hydroxylated hexagonal La2O3(0001), with 10.0 OH per nm², O atom (bonded to C, and to 2 La of the surface) of intact adsorbed acetic acid, coverage 0.83 per nm² by PBEsol ΔSCF on r2SCAN+rVV10 geometries (remark: its lab check passed, but had no case like this; one of several forms of this termination; the surface is metastable, as it has a lower form; the substrate's O line converged slowly; at best metastable, as a reacted form is lower; a bond of the surface opens; a little less sure, as it converged slowly) -> ΔE_B(O 1s) relative to the substrate line 2.02 eV
(101)-oriented alpha-cristobalite SiO₂ with 4.9 Q3 Si-OH surface sites per nm², band of the bend of CH bonded to two C and Ru (the lower in wavenumber of 2 such; one mode per cell) at the reacting site after the step O-H* + Ru(EtCp)(dmpd) → O-Ru(dmpd)* + EtCpH (dmpd = 2,4-dimethylpentadienyl), 1.6 nm² cell by PBEsol (remark: not checked against measurements; the product may have lower forms; rough, from few k-points) -> IR intensity per cell summed over both in-plane directions 26 km/mol
amorphous In-Ga-Zn-O (In:Ga:Zn = 4:2:3), O atom (bonded to 3 In and 1 Zn; 3.50 Å from the defect) at an O vacancy holding one H (charge -1; as H on metal; the missing O was bonded to 3 In and 1 Zn; nearest metals In at 2.0 Å, In at 2.0 Å, Zn at 2.3 Å, In at 2.7 Å and Zn at 3.2 Å) by LAK on r2SCAN geometries (remark: such values missed their lab check; a learned potential made the glass; it may ionize in a larger cell; metals trap two of the electrons, and in HSE06 such forms are almost never as stable as charge +1) -> ¹⁷O quadrupole coupling constant (C_Q) 2.07 MHz
wet-chemical oxidation of SiGe by aqueous H₂O₂ as modeled at the Si-Si bond of the Si(OH)₃-Si(SiH₃)₂GeH₃ cluster, 3 further explicit waters, etchant at 1 mol/L, multistep oxidation by PBE0-D3(BJ)/SMD//B3LYP-D4 (remark: this method missed its lab check) -> complexation free energy at 25 °C (reactant complex minus separated reactants) 7.9 kJ mol⁻¹, ΔG(INT) vs. separated reactants (adduct, 25 °C) 65.1 kJ mol⁻¹, Gibbs free energy of TS2 (Si–O formation, Si–Si and O–O cleavage, H transfer) relative to the separated reactants at 25 °C 86.4 kJ mol⁻¹, Gibbs free energy of the product complex relative to the separated reactants at 25 °C -480.0 kJ mol⁻¹
isolated Pd adatom on Mo(100) by transition-state theory on RPBE with PBEsol's prefactor (remark: the same calculation in r2SCAN+rVV10 missed its lab check on barriers; probably depends on the cell's size; the prefactor is assumed, and may be tenfold off) -> exchange frequency per pathway with a surface atom at 25 °C 1.4e-05 s⁻¹, exchange frequency per pathway with a surface atom at 100 °C 0.042 s⁻¹, exchange frequency per pathway with a surface atom at 250 °C 380 s⁻¹, exchange frequency per pathway with a surface atom at 400 °C 59000 s⁻¹
ZrC (zirconium monocarbide) (space group Fm3̄m), vacancy-assisted In migration, on Zr's site, paired with a vacancy of Zr by RPBE on r2SCAN geometries (remark: not checked against measurements) -> solute–vacancy binding enthalpy at 0 K (positive when the pair is bound) 2.68 eV
Ti substituting for Co at the B20 CoSi(001)/O-terminated α-quartz SiO₂(0001) coincidence interface, one solute atom per 1.54 nm², matched at 8:7 surface cells, rotated by 0°, SiO2 strained by 2.9% and 1.8% by PBEsol (remark: not checked against measurements; an idealized interface, with no sites tried inside the SiO2; the partner has distorted; the host has moments that may be an artifact; the interface was relaxed in a higher electronic state) -> ΔE_seg for the lowest-energy segregation site, bulk CoSi substitutional reference (negative = attractive) -3.46 eV
hydroxylated monoclinic ZrO₂(1̄11) surface (4.5 bridging OH/nm²), surface O atom (bonded to H and Zr, and to Zn of the adsorbate; 0.4 Å above the adsorbate-free surface's top heavy atom) beside intact adsorbed ZnEt2, coverage 0.75 per nm² by r2SCAN on r2SCAN+rVV10 geometries (remark: a bond of the surface opens) -> net Bader charge of the oxygen atom in the ground state -1.28 e, Bader atomic charge q(O) in the core-hole final state, hole charge counted -0.82 e
P vacancy near the Al₂O₃/In-terminated InP(001) interface, 2.0 Å into the InP from interface 1, the upper cation-terminated (001) face of InP against Al2O3 by HSE06 (remark: one site in one model; shallow levels aren't counted; includes a wider rearrangement of the stack) -> q(E_F = E_VBM), InP 1 e, favored charge state under n-type-limit conditions, E_F = E_C of InP -1 e
reaction Ru(MeCp)2* + H* → Ru(MeCp)* + MeCpH* on Ru(0001) precovered with 10.1 H per nm², 1.59 nm² cell, MeCpH: 1-methylcyclopentadiene by optB88-vdW//rev-vdW-DF2 (remark: the same calculation in rev-vdW-DF2 missed its lab check on clean surfaces' barriers; the search may have missed a lower arrangement of the layer; the path may rise further; only an estimate, as no saddle converged) -> activation energy E_a (reference: reactants adsorbed separately) 1.16 eV
wurtzite GaN (space group P63mc), Zn on Ga's site next to Zn on Ga's site, charge 0, spin 1, about Cs symmetry, nucleus: Ga with 4 N at 1.93 to 1.94 Å, 1.93 Å from the atom with the most spin by HSE06 (remark: probably depends on the cell's size; the isotropic part lacks core polarization) -> isotropic hyperfine parameter a(⁶⁹Ga) -65.0 MHz, axial hyperfine coupling constant b of ⁶⁹Ga (with A∥ = a + 2b) 1.21 MHz
cubic yttrium(III) oxide, O self-interstitial, net spin 0 μB at charge +2 and 1 μB at charge +1 by DD-r2SCAN (remark: one vibration describes it poorly; from an extrapolated curve; such values missed their lab check) -> Huang–Rhys factor in charge state +2, starting from the geometry of charge state +1 36
Zr_Si substitutional defect near the interface of Hf₀.₅Zr₀.₅O₂(100) in its orthorhombic phase on amorphous SiO₂, 1.1 Å into the amorphous SiO2 from interface 1, at a site bonded to 4 O by TASK (remark: one site in one model; shallow levels aren't counted) -> favored charge state at E_F = E_V of orthorhombic Hf₀.₅Zr₀.₅O₂ 2 e, stable charge state (E_F at CBM of orthorhombic Hf₀.₅Zr₀.₅O₂) -1 e
CH₃CH₂OH(ads) → CH₃CH₂O(ads) + H(ads) on acetylacetonate-covered Rh(111) (1.9 ligands/nm²), 1.57 nm² cell, acac: acetylacetonate by rev-vdW-DF2 (remark: this method missed its lab check on clean surfaces' barriers; the barrier may be too high, as the path starts above the reactants' lowest state; any barrier to entering the layer is left out) -> transition-state energy referenced to the vapour-phase reactant 0.08 eV
reaction Al(N(CH3)2)2(acac)* → Al(N(CH3)2)(acac)* + N(CH3)2* on Al-terminated NiAl(100), acac: acetylacetonate by harmonic transition-state theory on optB88-vdW//rev-vdW-DF2 (remark: the same calculation in rev-vdW-DF2 missed its lab check on barriers) -> log10 of the forward rate constant in s⁻¹ at 200 °C 7.5, log10 of the forward rate constant in s⁻¹ at 300 °C 8.5, log10 of the forward rate constant in s⁻¹ at 400 °C 9.2, log10 of the site-normalized backward rate constant in s⁻¹ at unit coverages, 300 °C 4.7, log10 of the reaction probability per incident gas molecule at 300 °C 0.0
a-In₂O₃, O atom (bonded to 4 In at 2.16 to 2.22 Å), defect-free, quenched sample 6 by LAK on r2SCAN geometries (remark: such values missed their lab check; a learned potential made the glass) -> ¹⁷O quadrupole coupling constant (C_Q) 1.74 MHz
bare AlN(10-10), surface Al atom (bonded to 3 N, and to B of the adsorbate; level with the adsorbate-free surface's top heavy atom) beside reacted B2H6 (rearranged), coverage 1.08 per nm² by r2SCAN ΔSCF on r2SCAN+rVV10 geometries (remark: its lab check passed, but had no case like this; other products may be lower) -> ΔE_B(Al 2p3/2) relative to the substrate line 1.41 eV, ΔBE_initial(Al 2p3/2) vs. substrate peak 1.25 eV, final-state relaxation term in BE(Al 2p3/2) − BE(substrate Al 2p3/2) 0.16 eV
reaction Co(Me-amd)2(g) + 1/2 (CH3)2NNH2(g) → Co(s) + 9/2 C2H4(g) + 11/6 N2(g) + 4/3 NH3(g), Me-amd: N,N'-dimethylacetamidinate by ωB97M(2) with measured sublimation enthalpies (remark: the same calculation in ωB97M-V missed its lab check) -> reaction enthalpy at 298 K 0.17 eV
amorphous In-Ga-Zn oxide (In:Ga:Zn = 1:1:4), Zn atom (bonded to 4 O; 3.96 Å from the defect) at an O vacancy (charge +2; the missing O was bonded to 1 In and 3 Zn; nearest metals Zn at 1.8 Å, Zn at 2.0 Å, Zn at 2.2 Å, In at 2.4 Å and Ga at 3.5 Å) by HSE06 on r2SCAN geometries (remark: such values missed their lab check; a learned potential made the glass) -> QCC C_Q for Zn-67 -18.6 MHz
amorphous In-Ga-Zn-O (In:Ga:Zn = 1:2:1), O atom (bonded to 1 In and 2 Ga; 3.98 Å from the defect) at interstitial H (charge -1; as a hydroxyl; nearest metals Ga at 2.4 Å, Zn at 2.6 Å, In at 3.0 Å, Ga at 3.1 Å and Ga at 3.5 Å) by r²SCAN (remark: not checked against measurements; a learned potential made the glass; it may ionize in a larger cell; metals trap two of the electrons, and in HSE06 such forms are almost never as stable as charge +1; without the cell's charged background, about 0.2 eV higher per unit of positive charge; with the core hole its sign may differ) -> O 1s BE shift (initial state only) vs. mean O BE of the defect-free film 0.14 eV, ΔE_B(O 1s, initial state) with respect to the same site in the defect-free cell 0.04 eV
bare Au(111) surface, ordered monolayer of the phosphonic acid C6H2F5O3P (R-PO(OH)2 → RPO3H* + ½ H2, R = pentafluorophenyl), 3.43 molecules per nm², 2 per cell by rev-vdW-DF2 (remark: this kind of calculation missed its lab check; such changes were mostly too negative; without the herringbone reconstruction) -> work-function modification Δϕ due to the coating 0.66 eV
the aqueous cleavage of the Si-O bond of SiF3-OGa(OH)2(H2O) (a cluster model of a silicate of Ga) by HF, 3 further explicit waters, etchant at 1 mol/L, associative path by ωB97M-V/SMD//B3LYP-D4 (remark: this method missed its lab check; includes the metal's uptake of water; the metal may hold too few waters; forms with a further bridge, which can be much lower, were left out) -> relative Gibbs energy of intermediate 3 (adduct, 25 °C, separated reactants = 0) -29.9 kJ mol⁻¹, ΔG(INT4) vs. separated reactants (adduct, 25 °C) -31.1 kJ mol⁻¹, G(TS5, Si–O cleavage) − G(separated reactants) at 25 °C 3.3 kJ mol⁻¹, Gibbs free energy of the product complex relative to the separated reactants at 25 °C -13.2 kJ mol⁻¹
bare Pt(111) surface, ordered monolayer of the thiol C6H5F9S (R-SH → RS* + ½ H2, R = 1H,1H,2H,2H-perfluorohexyl), 2.5 molecules per nm², 1 per cell by r2SCAN+rVV10 on rev-vdW-DF2 geometries (remark: not checked against measurements) -> energy change per molecule on reaction of the gas with the uncoated surface (negative if energy is released) -2.41 eV, bare-surface work function Φ_0 5.84 eV
a shorted capacitor of wurtzite Al0.67Sc0.33N (0001) between Mo(110) electrodes, 8 cation planes thick, ordered alloy with zigzag chains of the rarer cation, bcc Mo strained to fit the film, abrupt single-domain model, with Nb in place of the metal of the electrode's first plane at its top interface, polarized toward the top interface, at the interface that the polarization points toward by r2SCAN+rVV10 (remark: not checked against measurements) -> vertical distance between the outermost film cations and the electrode's surface plane 2.77 Å, out-of-plane buckling of the electrode's atomic layer adjacent to the film 0.46 Å, Bader charge per unit area of the electrode half nearer the interface -1.59 e/nm², average net Bader charge of the outermost N in the film -2.23 e, maximum protrusion of film nitrogen beyond the film's outermost cations -0.40 Å
β-silicon nitride, interstitial Rh atom, charge -2, spin 1/2, about C3h symmetry by HSE06 (remark: this charge is never the stable one) -> total nitrogen spin population 0.49 electrons, total rhodium spin population 0.26 electrons, total silicon spin population 0.25 electrons
tetragonal SrTiO3 (space group I4/mcm), Al on Ti's site next to interstitial H, charge 0, C1 but nearly Cs symmetry, local vibrational mode: the 2nd highest of 3, a bend or wag of H across its bond to O by HSE06 at r2SCAN's lattice (remark: the perfect host has unstable modes in r2SCAN) -> harmonic vibrational frequency 979 cm⁻¹
surface step Al(CH₃)₃(ads) → Al(CH₃)₂(ads) + CH₃(ads) on Al/Ir-terminated IrAl(110) with a preadsorbed CH₃ coverage of 7.8 nm⁻², 1.02 nm² cell by r2SCAN+rVV10//rev-vdW-DF2 (remark: the same calculation in rev-vdW-DF2 missed its lab check on clean surfaces' barriers; the surface itself rearranges; the layer rearranges into a higher form than its reference, and a lower one may exist; getting through the layer probably has a higher barrier; no saddle was found on the path) -> maximum energy along the proposed reaction path, relative to the gas-phase reactant 0.95 eV
indium gallium oxide (amorphous, 2 In per 1 Ga), O atom (bonded to 2 In and 2 Ga; 3.00 Å from the defect) at an O vacancy holding one H (charge -1; as H on metal; the missing O was bonded to 2 In and 1 Ga; nearest metals Ga at 1.9 Å, In at 2.1 Å, In at 2.3 Å, In at 3.2 Å and Ga at 3.3 Å) by r²SCAN (remark: not checked against measurements; a learned potential made the glass; metals trap two of the electrons, and in HSE06 such forms are almost never as stable as charge +1; without the cell's charged background, about 0.2 eV higher per unit of positive charge; with the core hole its sign may differ) -> O 1s BE shift (initial state only) vs. mean O BE of the defect-free film -0.03 eV, ΔE_B(O 1s, initial state) with respect to the same site in the defect-free cell -0.27 eV
4H-silicon carbide, pair made of an O atom occupying a C lattice site and a Mg atom occupying a Si lattice site, in its lowest form at each charge by HSE06 (remark: not checked against measurements) -> defect level E(+1/0) − E_v, hydrostatic strain with ΔV/V₀ = -1.5% 0.358 eV, defect level E(+1/0) − E_v, hydrostatic strain with ΔV/V₀ = +1.5% 0.360 eV, (+1/0) charge transition level above the VBM at -2% biaxial strain in the (001) plane 0.328 eV, (+1/0) charge transition level above the VBM at +2% biaxial strain in the (001) plane 0.255 eV, defect level E(+1/0) − E_v in the most stable orientation, uniaxially stressed along [100] to -1% strain 0.345 eV, defect level E(+1/0) − E_v in the most stable orientation, uniaxially stressed along [100] to +1% strain 0.342 eV
Ru₂Al₃ (space group I4/mmm), vanadium atom occupying an Al lattice site, the lowest of the inequivalent sites, rich limits set by the pure elements or spontaneous vacancies, ignoring other compounds by optB86b-vdW on r2SCAN geometries (remark: not checked against measurements) -> dissolution energy of V from bulk V (Ru-rich) -0.65 eV, dissolution energy of V from bulk V (Al-rich) 0.47 eV
non-defect Si-O bond near the interface of a-SiO₂ covered by a-Al₂O₃, 0.4 Å into the amorphous Al2O3 from interface 1, total charge 0, reaction: Si-O + H2O → Si-OH + H-O by r²SCAN (remark: one path at one site in one model; only H's modes are counted, with one too many at the saddle; not checked against measurements) -> forward-barrier shift from zero-point motion with hydrogen -0.012 eV, ZPE(TS) − ZPE(initial state), D isotope -0.008 eV, zero-point energy correction to the reverse barrier for hydrogen 0.001 eV, zero-point contribution to the barrier of the back reaction with deuterium 0.000 eV, ZPE correction to the reaction energy (H) -0.012 eV, ZPE correction to the reaction energy (D) -0.009 eV
H₃PO₄-promoted aqueous-phase hydrolysis of the Si-O linkage in the SiF₃-OSi(OH)F₂ cluster representing SiO₂, 3 further explicit waters, etchant at 1 mol/L, associative path by LC-ωPBE-D3(BJ)/SMD//B3LYP-D4 (remark: this method missed its lab check; the change with temperature is unreliable; a lower path may exist) -> log10 of the reaction rate per bond in 1/s from the Eyring equation at 80 °C with 1 M etchant 4.5, log10 of the reaction rate per bond in 1/s from the Eyring equation at 160 °C with 1 M etchant 4.7